DFT results

Q: What does B3LYP-D4/C-PCM give for the second transition state in the aqueous cleavage of the Si-H bond of Si(SiH3)3-H (a cluster model of silicon) by water (helped by ethylenediamine) (3 further explicit waters, etchant at 1 mol/L, associative path; at this point: Si-H breaks and H transfer)?
A: The Si-H bond distance (bond to the leaving group) is 2.030 Å and the imaginary frequency (absolute value) is 1210 1/cm.

Q: What does r²SCAN+rVV10 give for a substrate-free film of 8 cation planes cut parallel to (100) from a halite-type ZnO crystal (Fm-3m) (clean surface) (remark: the same calculation in HSE06 missed its lab check; the k-mesh can miss a band edge)?
A: The IP (bulk VBM, average of both sides) is 5.31 eV.

Q: What does HSE06-D3(BJ)//r²SCAN+rVV10 with a ωB97M-V cluster correction give for the etch step (*Si)2(*SiH)SiF + H2O2(g) → (*Si)2SiF(OH) + *SiH(OH) (H2O2 breaking the Si-Si dimer bond) on Si(100)(2×1)-H, one H atop each dimer atom (A = 1.18 nm² per surface cell) (remark: not checked against measurements; other bonds change too)?
A: The E(product) − E(separated reactants) is -5.44 eV.

Task: estimate the RPBE//PBE0-D3(BJ) result for the gas-phase reaction IrCp(CO)2 → Ir(CO)2 + Cp (remark: not checked against measurements; spin-orbit coupling is treated only roughly).
Answer: reaction enthalpy at 298 K 326.1 kJ mol⁻¹

Task: estimate the r²SCAN result for a Zn atom (neighbours O at 1.90, 1.97, 1.99 and 2.02 Å; nearest metal Zn at 2.78 Å; 2.25 Å from the defect) at an O vacancy (charge +2; the missing O was bonded to 3 In and 1 Zn; nearest metals In at 2.1 Å, In at 2.2 Å, Zn at 2.3 Å, In at 2.7 Å and Zn at 3.2 Å) in amorphous In-Zn oxide (In:Zn = 2:1) (remark: such values missed their lab check; a learned potential made the glass; includes a lasting rearrangement of the glass).
Answer: ⁶⁷Zn quadrupole coupling C_Q (eQV_zz/h) -13.3 MHz and asymmetry parameter η of the electric field gradient tensor 0.83

Q: What does scalar-relativistic LDA give for the Kr–Rb pair (neutral atoms, isolated) (zero of energy at infinitely separated atoms, lowest electronic state obtained) (remark: not checked against measurements)?
A: The interaction energy at a separation of 0.7 Å is 669.9 eV, the interaction energy at a separation of 0.8 Å is 419.5 eV, the interaction energy at a separation of 0.9 Å is 277.6 eV, the interaction energy at a separation of 1 Å is 188.9 eV, the interaction energy at a separation of 1.1 Å is 130.5 eV and the interaction energy at a separation of 1.2 Å is 91.94 eV.

Task: estimate the r²SCAN-D4//ωB97X-D3(BJ) result for the gas-phase dissociative electron attachment e⁻ + BH2(NHMe) → BH(NHMe) + H⁻ (remark: not checked against measurements).
Answer: minimum energy thermochemically required for the reaction at 0 K 3.61 eV

Task: estimate the LDA result for wurtzite ZnO with Mg on 33.3% of the cation sites ((0001) film at -3% biaxial strain, one quasi-random Zn32Mg16O48 cell, single domain) (remark: the same calculation in r2SCAN+rVV10 missed its lab check).
Answer: clamped-film piezoelectric coefficient d<sub>33</sub>,f along the film normal 3.78 pm/V

Q: What does PBEsol ΔSCF on r²SCAN+rVV10 geometries give for an O atom (bonded to H and C, and to Mo of the surface) of intact adsorbed HCOOH on pristine Mo(110) (θ = 0.89 nm⁻²) (remark: not checked against measurements)?
A: The ΔBE(O 1s) vs. O bonded to H and C in HCOOH(g), bare-surface work function added is -2.78 eV.

Q: What does r²SCAN+rVV10//rev-vdW-DF2 give for Si2H6 adsorbed on Si/Ti-terminated C54-TiSi2(131) (axes a < b < c) (remark: the same calculation in rev-vdW-DF2 missed its lab check)?
A: The E<sub>ad</sub> (negative = bound) is -1.76 eV and the ΔE<sub>form</sub> (ref. SiH<sub>4</sub>(g) and H<sub>2</sub>(g)) is -1.64 eV.

Q: What does B3LYP-D4/C-PCM give for the intermediate in the aqueous cleavage of the Si-Br bond of Si(SiH3)3-Br (a cluster model of silicon after a halogen's etch) by F⁻ (3 further explicit waters, etchant at 1 mol/L, associative path; at this point: adduct)?
A: The Si-Br bond distance (bond to the leaving group) is 2.984 Å, the silicon–fluorine distance in the new bond is 1.712 Å and the entering group–reaction centre–leaving group bond angle is 177 deg.

Q: What does ωB97M-V/SMD//B3LYP-D4 with no outer waters give for the dication [Ru(NCS)(H<sub>2</sub>O)<sub>5</sub>]²⁺ in water (octahedral, doublet, ligand bound by 1 N; ligand, in any protonation state: thiocyanate)?
A: The net atomic charge of ruthenium from intrinsic atomic orbitals is 1.39 e, the net charge on the NCS ligand from IAO population analysis is -0.56 e, the mean IAO partial charge on the H₂O ligands is 0.23 e, the most positive IAO partial charge among the hydrogen atoms is 0.455 e and the electron spin population at the ruthenium centre is 0.85.

Q: What does scalar-relativistic r²SCAN give for the Kr–Mo pair (neutral atoms, isolated) (lowest state found, positive when the dipole vector (− to +) points toward Mo)?
A: The electric dipole moment μ(r = 3.5 Å) is -0.70 D.

Q: What does RPBE//rev-vdW-DF2 give for the reaction Ru(Me-amd)2(CO)2* → Ru(CH3NC(CH3)NCH2)(Me-amd)(CO)2* + H* on Ru(0001) precovered with 5.0 O per nm² (1.59 nm² cell, Me-amd: N,N'-dimethylacetamidinate)?
A: The energy of the activated complex relative to the reactant in the gas phase is 1.34 eV and the coverage-induced shift of the transition-state energy from its clean-surface value, both relative to the gas phase is 0.86 eV.

Task: estimate the CCSD(T)//ωB97X-D3(BJ) result for gaseous SeOF3 (name: trifluorooxoselenium) (remark: not checked against measurements).
Answer: IE_v 11.92 eV, adiabatic ionisation potential (AIP) 10.02 eV, vertical EA 4.09 eV and vertical detachment energy (VDE) of the anion 5.83 eV

Q: What does r²SCAN give for O-deficient site (V_O) with 2 H added, close to the a-HfO<sub>2</sub>/a-InGa<sub>3</sub>Zn<sub>2</sub>O<sub>8</sub> interface (at a depth of 2.5 Å in amorphous InGa<sub>3</sub>Zn<sub>2</sub>O<sub>8</sub> from interface 1) (remark: one site in one model; includes a wider rearrangement of the stack; a lower structure may be missing; the passivant doesn't stay bonded at the defect; not checked against measurements)?
A: The −ΔE for the capture of 2 free H atoms, E<sub>F</sub> at the VBM of a-InGa<sub>3</sub>Zn<sub>2</sub>O<sub>8</sub> is 9.71 eV, the total binding energy with respect to 2 isolated H atoms (positive = stable), Fermi level at the middle of the a-InGa<sub>3</sub>Zn<sub>2</sub>O<sub>8</sub> band gap is 8.00 eV and the binding energy against dissociation into 2 free H atoms (positive = bound), at E<sub>F</sub> = E<sub>C</sub> of amorphous InGa<sub>3</sub>Zn<sub>2</sub>O<sub>8</sub> is 6.29 eV.